We ran B2GP-PLYP-D3(BJ)//ωB97X-D3(BJ) on the gas-phase ion-pair formation e⁻ + Ta(O)Me3 → Ta(O)Me2⁺ + CH3⁻ + e⁻ (remark: not checked against measurements) and found that its thermochemical threshold E<sub>th</sub>(0 K) is 10.72 eV. When an adsorbed titanium cluster of 3 atoms on clean distorted cubic TaN(100) (lowest-lying isomer found, unreacted with the support) is calculated with PBEsol (remark: the same calculation in r2SCAN+rVV10 missed its lab check; rests on an intact structure that is metastable against reacting with the surface; a soft, vacancy-free slab, unlike the real crystal), the binding energy per atom relative to isolated adatoms (positive = bound) is 0.79 eV, the detachment energy of one atom to an isolated adatom is 1.11 eV, the formation energy per atom with respect to bulk metal is 0.77 eV and the binding energy per atom relative to free atoms (positive = bound) is 5.05 eV. When tricarbonyl(trimethylenemethane)ruthenium adsorbed on a full inhibitor layer of butylphosphonic acid (bound by BuPO3H2 + OH* → PC4H10O3* + H2O; 3.3 per nm²), less one molecule per cell, on amorphous HfO<sub>2</sub> with 6.7 OH per 100 Å² of surface (1.19 nm² supercell) is calculated with transition-state theory on optB88-vdW//r²SCAN+rVV10 (remark: not checked against measurements; one patch of a glass that a learned potential made; with estimated vibrations), the Arrhenius activation energy E<sub>a</sub>,des for desorption of the intact molecule, T = 250 °C is 1.00 eV, the lg(k<sub>des</sub>/s⁻¹), molecular desorption, T = 150 °C is 5.7, the lg(k<sub>des</sub>/s⁻¹), molecular desorption, T = 250 °C is 8.0 and the lg(k<sub>des</sub>/s⁻¹), molecular desorption, T = 350 °C is 9.5. When a Mg<sub>Si</sub> center in beta-Si<sub>3</sub>N<sub>4</sub> (charge -2, atom: N with 2 Si at 1.65 Å and 1 Mg at 1.94 Å, 1.9 Å from the defect) is calculated with r²SCAN ΔSCF (remark: such values missed their lab check), the N 1s XPS chemical shift vs. the equivalent site in the defect-free crystal is -2.66 eV, the N 1s core-level shift with respect to the site-averaged pristine bulk value is -2.56 eV, the initial-state contribution to the N 1s core-level shift relative to the same site in the perfect crystal is -2.69 eV and the final-state term of the N 1s CLS (referenced to the equivalent site in the defect-free bulk) is 0.03 eV. When a single gas-phase pair of neutral Sr and Ru atoms (interaction energy as a fraction of the bare internuclear repulsion, lowest state identified) is calculated with scalar-relativistic r²SCAN (remark: not checked against measurements), the V(r)/[Z₁Z₂e²/(4πε₀r)] at a separation of 0.8 Å is 0.0167, the V(r)/[Z₁Z₂e²/(4πε₀r)] at a separation of 0.9 Å is 0.0115, the V(r)/[Z₁Z₂e²/(4πε₀r)] at a separation of 1 Å is 0.00774, the V(r)/[Z₁Z₂e²/(4πε₀r)] at a separation of 1.1 Å is 0.00520, the V(r)/[Z₁Z₂e²/(4πε₀r)] at a separation of 1.2 Å is 0.00349 and the V(r)/[Z₁Z₂e²/(4πε₀r)] at a separation of 1.3 Å is 0.00230. When atomic Cl adsorbed on Si-terminated C49-TiSi2(021) (axes a < c < b) is calculated with detailed balance with unit sticking on optB88-vdW//rev-vdW-DF2 (remark: the same calculation in rev-vdW-DF2 missed its lab check on binding energies), the log10 of the rate constant for desorption in s⁻¹ at 200 °C is -24.7, the log10 of the rate constant for desorption in s⁻¹ at 300 °C is -17.8 and the log10 of the rate constant for desorption in s⁻¹ at 400 °C is -13.1. When one H2 molecule in amorphous SiOCN with 11 at.% H (Si<sub>40</sub>O<sub>40</sub>N<sub>18</sub>C<sub>10</sub>H<sub>14</sub> model) (transition state of the bottleneck hop in one glass model, through a ring of 8 Si, 2 C, 1 N and 5 O, centred 2.1 Å from the closest atom of the undistorted host, tightest contact 2.16 Å from guest H to host O) is calculated with r²SCAN+rVV10 (remark: the glass is a bond-switching model), the highest harmonic vibrational wavenumber of the guest in the rigid glass is 4380 cm⁻¹, the guest harm. vib. freq. (2nd highest, glass fixed) is 700 cm⁻¹, the 3rd highest harmonic vibrational wavenumber of the guest in the rigid glass is 400 cm⁻¹, the ω<sub>harm</sub> of the guest (4th highest mode, fixed host) is 340 cm⁻¹ and the ω<sub>harm</sub> of the guest (5th highest mode, fixed host) is 250 cm⁻¹. We ran rev-vdW-DF2 on the reaction TaF2* + H* → TaF* + HF* on Si-terminated TaSi2(10-12) (remark: this method puts whole depositions too far uphill) and found that its energy change of the surface reaction, each species adsorbed on its own is 1.23 eV. We ran PBE0-D3(BJ)//ωB97X-D3(BJ) on gaseous tBuBr (name: tert-butyl bromide) and found that its vertical ionization energy is 9.79 eV. When initially bare Cu(110), after adsorbing 11.2 N per nm² (0.72 nm² cell) is calculated with r²SCAN+rVV10 (remark: a rebuilt layer, which a real surface needn't reach), the number of severed backbonds in the slab cell is 20. We ran rev-vdW-DF2 on OH(ads) on Mo(111) (surface cell area 1.2 nm²) (remark: at best metastable in rev-vdW-DF2) and found that its φ (coverage 13.3 nm⁻²) is 3.95 eV and its mean net charge per adsorbate from Bader analysis, coverage 13.3 per nm² is -0.59 e. We ran r2SCAN on Rh(W) Σ11 (113)/[1-10] symmetric tilt grain boundary, fcc Rh host with W at the boundary (most stable solute configuration, Γ = 1/0.84 atoms/nm²) and found that its distance from the W solute to the nearest Rh atom is 2.62 Å, its Bader partial charge of the W impurity atom is 1.18 e and its atomic volume of the W solute (Voronoi) is 13.5 Å^3. When the (O<sub>C</sub> + V<sub>Si</sub>) complex in 3C-SiC (3C polytype, charge 0, spin 1, about C3v symmetry, nucleus: Si with 4 C at 1.83 to 1.91 Å, 1.83 Å from the atom with the most spin, mean of 3 alike) is calculated with DD-PBE0 on HSE06 geometries (remark: the isotropic part lacks core polarization), the isotropic HFCC of ²⁹Si is 11.6 MHz and the axial component b of the ²⁹Si hyperfine tensor (A∥ = a + 2b) is 0.09 MHz. When the reaction Ga* + 3 F* + CH4(g) → Ga vacancy + GaF2(CH3)(g) + HF(g) at a top Ga atom (originally bonded to 5 F) on a-GaF<sub>3</sub> (1.39 nm² surface cell) is calculated with r²SCAN+rVV10 (remark: this method missed its lab check on which materials etch; one site of one small amorphous model), the overall reaction energy per atom removed is 3.66 eV. When the Σ17(410)[001] symmetric tilt grain boundary of fcc gold is calculated with r2SCAN (remark: not checked against measurements), the work of separation into two free surfaces is 1.73 J/m2. When gaseous Hf(NH2)3⁻ (singlet, anion of: triamidohafnium) is calculated with ωB97X-D3(BJ), the Hf–N interatomic distance (central atom to ligand) is 2.074 Å, the min ∠N-Hf-N is 114 degrees and the largest ∠N–Hf–N is 127 degrees. We ran PBEsol on the band of the Si-O stretch of OH bonded to Si (mixed with the bend of OH bonded to Si; motion of the slab's own bonds; the higher in wavenumber of 2 such; one mode per cell) at the reacting site after the step O-H* + HfCl4 → O-HfCl3* + HCl on SiO<sub>2</sub> (amorphous, surface OH: 4.1 nm⁻²) (cell area 1.5 nm²) (remark: not checked against measurements; one small patch, and a learned potential made the glass; the product may have lower forms) and found that its surface-normal component of the infrared intensity per cell is 18 km/mol. We ran B2GP-PLYP-D3(BJ)//ωB97X-D3(BJ) on electron-impact ion-pair formation from gas-phase SnBrI giving SnBr⁺ and I⁻ (remark: not checked against measurements) and found that its thermochemical threshold E<sub>th</sub>(0 K) is 6.88 eV. When the loss of one H atom from adsorbed CH<sub>2</sub>CHCHCHO to the Ir(211) surface, leaving CH<sub>2</sub>CHCHCO* and H* is calculated with r²SCAN+rVV10//rev-vdW-DF2 (remark: not checked against measurements), the energy change of the surface reaction, each species adsorbed on its own is 0.08 eV. When a single gas-phase pair of neutral Fe and Cs atoms (spin-polarized (unrestricted), lowest state found) is calculated with scalar-relativistic r²SCAN, the number of unpaired electrons (n<sub>α</sub> − n<sub>β</sub>) at r = 2.2 Å is 3, the number of unpaired electrons (n<sub>α</sub> − n<sub>β</sub>) at r = 2.4 Å is 3 and the number of unpaired electrons (n<sub>α</sub> − n<sub>β</sub>) at r = 2.6 Å is 3. We ran r²SCAN+rVV10 + harmonic transition-state theory on rescaled rev-vdW-DF2 geometries and vibrations on migration of the Cl atom deeper into NiSi<sub>2</sub> at its Si-terminated (111) surface (chlorine at 2.0 atoms per nm², moving from its lowest energy minimum at depths up to 2.58 Å to its lowest at depths of 2.58 to 5.16 Å) (remark: not checked against measurements; a host atom moved far off its site; metastable, as a structure with a displaced host atom lies over 1 eV lower; a whole plane shifted sideways, so it may depend on the slab's size) and found that its decadic logarithm of the 200 °C rate coefficient in s⁻¹ is -0.9, its decadic logarithm of the 300 °C rate coefficient in s⁻¹ is 1.5 and its decadic logarithm of the 400 °C rate coefficient in s⁻¹ is 3.2. When Y on Zn's site in ZnTe [F-43m] is calculated with r²SCAN+rVV10 with HSE06 band edges (remark: the carriers may be the host's own; this method missed its lab check), the highest stable charge state is 1 e. We ran r²SCAN ΔSCF on r²SCAN+rVV10 geometries on a C atom (bonded to 3 H and N; one of 8 alike) of intact adsorbed Zr(NMe2)4 on Ru(0001)-(1×1)-H with H in all fcc hollows (adsorbed at a surface density of 0.99 × 10¹⁴ per cm²) (remark: its lab check passed, but had no case like this; partly dissociated, with a bond stretched by over 18%; a bond of the surface opens) and found that its binding energy of the C 1s photoemission line (zero at the Fermi level, calibrated using one measured line) is 285.26 eV. When the gas-phase dissociative ionization e⁻ + SiCl3(NCO) → SiCl3⁺ + NCO + 2 e⁻ is calculated with B2GP-PLYP-D3(BJ)//ωB97X-D3(BJ) (remark: not checked against measurements), the thermochemical threshold E<sub>th</sub>(0 K) is 12.99 eV. We ran PBE0-D3(BJ)//ωB97X-D3(BJ) on the gas-phase ligand exchange Nb((CH3)3CN)(N(CH3)2)3 + SiH2Cl2 → Nb((CH3)3CN)(N(CH3)2)2Cl + SiH2ClN(CH3)2 (remark: not checked against measurements) and found that its ΔH<sub>rxn</sub> at 298 K is -78.9 kJ mol⁻¹. We ran LAK on r²SCAN geometries on an O atom (bonded to 1 In, 1 Ga and 1 Zn; to 1 In, 2 Ga and 1 Zn without the defect; 2.71 Å from the defect) at an O vacancy holding two H (charge +2; as one H on metal and a hydroxyl; the missing O was bonded to 1 In, 1 Ga and 1 Zn; nearest metals Zn at 1.9 Å, Ga at 2.0 Å, In at 2.5 Å, Ga at 2.7 Å and Ga at 3.1 Å) in a-InGaZnO<sub>4</sub> (remark: such values missed their lab check; a learned potential made the glass; the sign means little, as η is near 1) and found that its electric quadrupole coupling constant C_Q of the O-17 nucleus is -3.31 MHz. We ran ωB97M-V//ωB97X-D3(BJ) on gaseous AlMe2(NH2) (name: amidodimethylaluminium) and found that its vertical ionization energy is 9.67 eV. We ran r²SCAN+rVV10 on wurtzite GaN with Mg on 16.7% of the cation sites and Hf on 16.7% of the cation sites ((0001) film at -2% biaxial strain, one quasi-random Ga32Mg8Hf8N48 cell) and found that its V/N<sub>cation</sub> is 23.67 Å^3, its c/a axial ratio is 1.649, its average internal structural parameter u is 0.3756 and its in-plane film stress, averaged over the two in-plane directions (tensile > 0) is -6.9 GPa. We ran ωB97M-V/C-PCM//B3LYP-D4 on the reaction of H<sub>3</sub>PO<sub>4</sub> with Ga(OH)F(H<sub>2</sub>O)–OGa(OH)<sub>2</sub>(H<sub>2</sub>O) (model compound for Ga<sub>2</sub>O<sub>3</sub>) that cleaves the Ga–O linkage in aqueous solution (with 3 extra explicit water molecules and 1 M etchant, route where the new group first attaches to the metal) (remark: this method missed its lab check; the metal has fewer neighbors than in many solids, so may react far more easily than its film; the metal may hold too few waters; ωB97M-V's barriers on metals are below measured ones; forms with a further bridge, which can be much lower, were left out) and found that its maximum Gibbs energy rise from the reactants or any minimum to a later transition state at 25 °C is 55.9 kJ mol⁻¹ and its log10 of the per-bond transition state theory rate in s⁻¹ at 25 °C in 1 M etchant is 3.0. When the reaction Ru(Me-amd)2(CO)2(g) + SiCl4(g) → RuSi(s) + 2 CH3NCCH2(g) + 1/4 C2H4(g) + 3/2 HCN(g) + 2 CO(g) + 4 HCl(g) + 1/2 NH3(g) (Me-amd: N,N'-dimethylacetamidinate) is calculated with ωB97M-V with measured sublimation enthalpies and rev-vdW-DF2's formation energy of the solid (remark: this method missed its lab check), the Δ<sub>r</sub>H(298 K) is 7.82 eV. When the gas-phase dissociation RhCp(thf)⁻ (in loosely held pieces) → RhCp⁻ + THF (thf: tetrahydrofuran) is calculated with ωB97M-V//ωB97X-D3(BJ) (remark: not checked against measurements; a ground state's spin is unsure), the 0 K dissociation energy is 0.27 eV. When the gas-phase reaction TaH3 → TaH2 + H is calculated with a collision-limit estimate on CCSD(T)//PBE0-D3(BJ) (remark: not checked against measurements; spin-orbit coupling is treated only roughly; the program warned about an electronic state), the upper limit of log10 k∞ (k∞ in s⁻¹) at 200 °C is -18.4, the upper limit of log10 k∞ (k∞ in s⁻¹) at 300 °C is -12.3 and the upper limit of log10 k∞ (k∞ in s⁻¹) at 400 °C is -8.1.